Calculations on Al₆CuIr [P6̄m2, No. 187] (at 3 GPa) with PBE yield a lattice constant a of 4.303 Å, a lattice constant c of 7.597 Å, a density of 5.693 g/cm³, a mean distance to the nearest neighbour of 2.485 Å, a shortest distance from Ir to its first shell of neighbours of 2.484 Å and a longest distance from Ir to its first shell of neighbours of 2.815 Å.
With PBEsol, we obtain for Cd₃MgO₈Zn₄ [P3m1, No. 156] (-1% biaxial strain in the (0001) plane) a lattice constant a of 6.652 Å, a lattice constant c of 5.542 Å, a density of 5.873 g/cm³, a mean distance to the nearest neighbour of 1.998 Å, a shortest distance from Zn to its first shell of neighbours of 1.953 Å and a longest distance from Zn to its first shell of neighbours of 2.034 Å.
With PBEsol, we obtain for In3Ga2AlAsN5 [P3m1] (at 2 GPa) a lattice constant a of 3.429 Å, a lattice constant c of 34.76 Å, a density of 6.153 g/cm³, a mean distance to the nearest neighbour of 2.041 Å, a shortest distance from Al to its first shell of neighbours of 1.835 Å and a longest distance from Al to its first shell of neighbours of 2.043 Å.
With PBE, we obtain for Au₃Cu₃Ge₂Li₄ [Cm, No. 8] (+1.2% biaxial strain in the (010) plane) a lattice constant a of 8.729 Å, a lattice constant b of 5.406 Å, a lattice constant c of 9.261 Å, a density of 7.755 g/cm³, a mean distance to the nearest neighbour of 2.649 Å and a shortest distance from Ge to its first shell of neighbours of 2.475 Å.
With PBEsol, we obtain for Ge₃MoSi₅W₃ [P4mm, No. 99] a lattice constant a of 3.239 Å, a lattice constant c of 15.94 Å, a density of 9.988 g/cm³, a mean distance to the nearest neighbour of 2.608 Å, a shortest distance from Si to its first shell of neighbours of 2.586 Å and a longest distance from Si to its first shell of neighbours of 2.721 Å.
With PBE, we obtain for K₂NbS₆Ta [Pmm2, No. 25] a lattice constant a of 4.717 Å, a lattice constant b of 9.445 Å, a lattice constant c of 5.725 Å, a density of 3.544 g/cm³, a mean distance to the nearest neighbour of 2.525 Å and a shortest distance from Nb to another atom of 2.207 Å.
Calculations on Au4TiS4 [I-42m] with PBE yield a lattice constant a of 5.910 Å, a lattice constant c of 11.46 Å, a density of 7.996 g/cm³ and a mean distance to the nearest neighbour of 2.438 Å.
Calculations on Ca₂MoO₈W [C2, No. 5] (+1% biaxial strain in the (010) plane) with PBE yield a lattice constant a of 11.56 Å, a lattice constant b of 6.463 Å, a lattice constant c of 5.021 Å, a density of 4.710 g/cm³, a mean distance to the nearest neighbour of 1.914 Å and a shortest distance from O to its first shell of neighbours of 1.760 Å.